First-principles data

r2SCAN run on silicon substituted for carbon near the interface of SiO2 with the (11-20) face of 4H-SiC, 6.8 Å past interface 2 into 4H-SiC, position bonded to 4 silicon atoms (remark: one site in one model; shallow levels aren't counted) finished: stable charge with the Fermi level at the VBM of 4H-SiC = 1 e, stable charge with the Fermi level at the CBM of 4H-SiC = 0.00 e